DFT-PBE gives the neutral copper interstitial in Ga₂Al₂GeO₈ (C2/m) (26-atom cell, μ_i = μ_i(pure element)) an E_form of 3.21 eV. GFN1-xTB (tight binding) predicts that a neutral carbon monovacancy in CSi₃ (P4̄m2) (supercell of 32 atoms) has a near-Fermi-level density of states (DOS, window half-width ≈ 0.4 eV) of 0.269 states/eV per atom. DFT-PBE predicts that K₂AgBi (Cmcm) (remark: doubtful) has a mean electronic dielectric constant ε_∞ of 8.761 and an orientationally averaged refractive index in the long-wavelength limit of 2.960. DFT-PBE gives sulfur-site phosphorus (next to 3 Sn) in ZrSn₃S₈ (R3̄m) (1 out of 16) (remark: doubtful: it includes the strain energy of another functional's geometry) a substitutional energy of 1.79 eV. DFT-r2SCAN gives the (110) ZB gallium(III) arsenide surface (18.4 Å slab) an EA of 3.98 eV. Measurements on it find an electron affinity of 4.07 eV (single crystal, (110) face, photoelectric threshold minus gap). PET-OMat-S+D3(BJ) (machine-learned potential) predicts that the (11-20) surface of CuPt-ordered Ga2PAs (R3m) (6.0 Å film) has a γ_surf of 0.92 J m-2. DFT (LDA) predicts that the (112̄0) surface of copper gallium disulfide (CuGaS₂) (P3m1) (7.5 Å slab) has an EA of 4.48 eV. SCAN predicts that oxygen-site nitrogen in silver(I) oxide (Ag₂O) (P4₂/nnm) (biaxial ε_∥ = -0.8% on (001), 12.5% N) has a computed widest band gap in the vicinity of the Fermi level of 0.231 eV and a computed energy gap between occupied and unoccupied states of 0.000 eV. As measured, undoped Ag2O (Pn-3m) has a band gap of 1.4 eV (direct, approximate). optB86b-vdW gives rhombohedral molybdenum disulphide an effective mass of electrons of 0.61 mₑ. Experimentally, MoS2 (P63/mmc) has an electron mass of 0.85 m_e (approximate, electron-doped surface layer, density of order 1e13 cm-2, ARPES). DFT (LDA) predicts that a neutral lead monovacancy in a sheet of lead monoxide (PbO) (supercell of 36 atoms) (remark: doubtful) has a WF of 4.72 eV. PET-MAD-S 1.6 (machine-learned potential) gives As substituting for S (next to 3 Zr) in ZrPtS2Se2 (P3m1) (1 in 8) (remark: doubtful: it includes the strain energy of another functional's geometry) a substitutional energy of 2.33 eV. rVV10 predicts that Ge2Ga2Te5 (P-3m1) has an a-axis lattice constant of 4.198 Å, a c-axis lattice parameter of 16.84 Å, a D_calc of 5.961 g/cm^3, a mean nearest-neighbour distance of 2.884 Å and an average distance between Ga and its 3 nearest neighbours of 2.785 Å. PBE+D3(BJ) gives nitrogen-site carbon in Sc₃NSe₃ (P6̄2m) (16.7% C doping) an a-axis lattice constant of 6.650 Å, a c-axis lattice parameter of 3.560 Å, a ⟨d⟩ from the doped site to its 3 NNs of 2.025 Å and a volumetric strain based on volume per atom of -0.163 %. DFT-PBE gives cadmium-site indium in CdZn₂S₃ (I4̄m2) (1 out of 5) an a-axis lattice constant of 3.960 Å, a c-axis lattice parameter of 17.08 Å, a ⟨d⟩ from the doped site to its 4 NNs of 2.608 Å and a volumetric strain based on volume per atom of 1.414 %. DFT-PBE gives neutral antisite titanium on the strontium sublattice in cubic STO (Pm3̄m) (35-atom cell, μ_i = μ_i(pure element)) (remark: doubtful: it includes the strain energy of another functional's geometry) an E_form of 4.52 eV. DFT-r2SCAN gives neutral antisite tantalum on the niobium sublattice (site 1 of 2) in HfTaNb₂N₄ (P3m1) (supercell of 32 atoms) a near-Fermi-level density of states (DOS, window half-width ≈ 0.4 eV) of 0.228 states/eV per atom. DFT-PBE gives the (100) Cs₂PdI₆ surface (I4/mmm) (18.5 Å slab) a computed VBM–CBM gap of 0.49 eV. DFT-PBEsol gives HfTa₂O₆ (P3̄m1) a V/N of 10.2 A^3/atom. DFT-PBE gives neutral antisite phosphorus on the aluminum sublattice (4-fold site) in Al₂NP (P3m1) (supercell of 36 atoms) a largest host-atom relaxation distance of 0.247 Å. DFT-PBE predicts that Ge3CSi12 (I-4m2) has a near-Fermi-level density of states (DOS, window half-width ≈ 0.4 eV) of 0.083 states/eV per atom. CHGNet 0.3.0 (machine-learned potential) gives ordered Al₀.₅In₀.₅P (P4̄m2) a Debye temperature Θ_D from the average sound velocity of 178.3 K. PET-OMat-S (machine-learned potential) gives IrRh₂Co₉ (P6̄2m) a G_Hill of 106.2 GPa, an aggregate Young's modulus Y (VRH) of 268.2 GPa, a frequency of the highest optical mode at Γ in the computed cell of 277.6 cm^-1, an energy of mixing ΔE_mix (reference states: IrCo₃ and RhCo₃, both in space group P6̄m2) of -3.870 meV/atom, a Poisson's ratio (Voigt–Reuss–Hill average) of 0.263 and a speed of sound (longitudinal, polycrystalline) of 5.535 km/s. DFT (LDA) gives the (001) Sr₂CuO₄ surface (I4/mmm) (6.0 Å slab) a mean nearest-neighbour distance of 2.080 Å, a height difference between the highest and lowest nuclei in the film of 3.795 Å and a shortest interatomic distance of 1.896 Å. DFT-PBEsol predicts that the (0001) surface of Mo3TlTe3 (P63/m) (4.6 Å film) has a γ_surf of 0.94 J m-2. MACE-MPA-0 (machine-learned potential) gives Cu₂In₂HfSnO₈ (Imm2) a formation energy from the elements of -1.65 eV per atom. BLYP predicts that a neutral Nb-on-Ir antisite in Nb3Ir (Pm-3n) (32-atom cell) has a near-Fermi-level density of states (DOS, window half-width ≈ 0.4 eV) of 0.835 states/eV per atom. DFT-PBEsol gives SrGa₂Al₂ (Imm2) a near-Fermi-level density of states (DOS, window half-width ≈ 0.2 eV) of 0.229 states/eV per atom. HSE06@PBE gives a neutral oxygen monovacancy (next to 3 Ga and 1 Mg) in ordered Mg₀.₅Zn₀.₅Ga₂O₄ (F4̄3m) (supercell of 28 atoms) a computed widest band gap in the vicinity of the Fermi level of 1.997 eV and a computed energy gap between occupied and unoccupied states of 1.997 eV. Measurements on undoped Mg0.5Zn0.5Ga2O4 (alloy, spinel, Fd-3m) find an optical gap of 4.75 eV (single crystal, 298 K, direct, from α² extrapolation, optical absorption). HSE06@PBE gives Al₃As₂Sb (I4̄m2) a computed VBM–CBM gap of 1.76 eV. DFT-PBEsol gives cobalt-site zinc in fluorite-type cobalt disilicide (1 out of 8) (remark: doubtful: it includes the strain energy of another functional's geometry) a substitutional energy of 2.33 eV. DFT-PBE predicts that the (110) zinc-blende Si₀.₅Ge₀.₅ surface (6.0 Å thick hydrogen-passivated film) has an EA of 3.21 eV. rev-vdW-DF2 gives ScSb₃Se₂Te₄ (Pm) a formation energy from the elements of -0.51 eV per atom.